First-principles data

At the DFT-PBEsol level, the (10-10) facet of Ti3Co2Cu intermetallic (P-3m1) (film thickness 7.2 Å) shows a net spin moment of 0.00 μB/atom.
According to HISS, FeIr2Ga4 intermetallic (C2/m) has a net spin moment of 0.37 μB/atom.
At the DFT-PBEsol level, Pd5Ni7 intermetallic (C2/m) shows a net spin moment of 0.54 μB/atom.
At the DFT-r2SCAN level, the (100) facet of iron cobalt silicide (Fe2Co5Si) (Pbam) (film thickness 4.8 Å) shows a net spin moment of 1.83 μB/atom.
At the DFT-r2SCAN level, the (110) facet of Ta2MnFe intermetallic (Fm-3m) (film thickness 4.3 Å) shows a net spin moment of 0.63 μB/atom.
At the HISS level, a (110) film of cobalt aluminum silicide (Co2AlSi) (ca. 8 Å thick, in the ordered crystal's own setting, outermost Al sites occupied by Zn) shows a net spin moment of 0.47 μB/atom.
According to DFT (LDA), the (110) surface of Zr3Fe (P4/mmm) (4.5 Å film) (remark: doubtful) has a net spin moment of 0.00 μB/atom.
According to HSE12s, the (010) surface of Sc3CoCu2 (Cmmm) (20.2 Å film) has a net spin moment of 0.06 μB/atom.
At the PBEsol+SOC level, TiMnFePt intermetallic (F-43m) shows a net spin moment of 1.23 μB/atom.
At the r2SCAN+rVV10 level, NbCr2Se2S4 (Cm) shows a net spin moment of 0.57 μB/atom.
At the DFT (LDA) level, Ba6RuOsN6O (R3) shows a net spin moment of 0.00 μB/atom.
At the DFT-HSE06 level, a (001) film of Ni4ZnO5 (about 7 Å thick ({110} on the underlying cubic axes)) (remark: not the ground state) shows a net spin moment of 0.80 μB/atom.
At the HSE12s level, the (100) surface of MnPdP (P4/nmm) (5.4 Å film) shows a net spin moment of 1.33 μB/atom.
According to DFT-PBEsol, C14 TiZn2 has a net spin moment of 0.38 μB/atom.
At the DFT-PBEsol level, the (10-10) facet of RhCo intermetallic (P-3m1) (film thickness 6.8 Å) shows a net spin moment of 0.90 μB/atom.
At the DFT (LDA) level, Y2MnAsO8 (I-4m2) shows a net spin moment of 0.17 μB/atom.
According to DFT-r2SCAN, the (11-20) surface of Rh3NiGa2 (P-3m1) (6.3 Å film) has a net spin moment of 0.33 μB/atom.
According to DFT-PBEsol, Fe9Al2Ga intermetallic (P-3m1) has a net spin moment of 1.70 μB/atom.
According to HSE12s, the (100) facet of MnAuZn2 intermetallic (I-4m2) (film thickness 4.0 Å) has a net spin moment of 1.21 μB/atom.
At the DFT-r2SCAN level, copper chromium tin sulfide (Cu2CrSnS4) (P-42m) shows a net spin moment of 0.50 μB/atom.
According to DFT-HSE06, the (11-20) facet of Ir2CoPt intermetallic (R3m) (film thickness 8.1 Å) has a net spin moment of 0.84 μB/atom.
At the DFT-HSE06 level, the (010) facet of cobalt titanium rhodium selenide (CoTiRhSe4) (Cm) (film thickness 7.0 Å) shows a net spin moment of 0.29 μB/atom.
At the DFT-r2SCAN level, the (001) facet of VNi intermetallic (P4/nmm) (film thickness 10.8 Å) shows a net spin moment of 0.53 μB/atom.
According to DFT-PBEsol, the (101) facet of MoFe2Pt3 intermetallic (P4/mmm) (film thickness 10.5 Å) has a net spin moment of 1.11 μB/atom.
At the DFT-r2SCAN level, calcium manganese fluoride (CaMnF6) (C2/m) shows a net spin moment of 0.38 μB/atom.
According to DFT-r2SCAN, the (001) uranium dibismuthide surface (P4/nmm) (film thickness 8.8 Å) (remark: not the ground state) has a net spin moment of 0.80 μB/atom.
At the DFT-HSE06 level, the (100) facet of gadolinium iron boride (GdFe2B2) (I4/mmm) (film thickness 3.6 Å) shows a net spin moment of 2.49 μB/atom.
At the DFT-PBEsol level, the (010) facet of iron germanide (Fe9Ge) (C2/m) (film thickness 4.0 Å) shows a net spin moment of 2.25 μB/atom.
According to MVS, TiVO4 (C2/m) has a net spin moment of 0.17 μB/atom.
According to MS1, the (100) vanadium(III) oxyfluoride surface (Pnma) (film thickness 10.5 Å) has a net spin moment of 0.67 μB/atom.
According to PBEsol+U+SOC, the (010) Cr2Ag2SbS6 surface (C2/m) (film thickness 10.7 Å) has a net spin moment of 0.45 μB/atom.
According to DFT-PBEsol, the (100) surface of Zr3Cr2N5 (C2/m) (8.8 Å film) has a net spin moment of 0.58 μB/atom.